First-principles data

When N on O's site near the interface of amorphous HfO2 on amorphous InGaZn4O7 (6.7 Å into the amorphous InGaZn4O7 from interface 1) is calculated with HISS (remark: one site in one model; a metastable level in HSE06; includes a wider rearrangement of the stack; the same calculation in HSE06 missed its lab check), the transition level above valence band of amorphous InGaZn4O7 (+1/0) is 2.16 eV.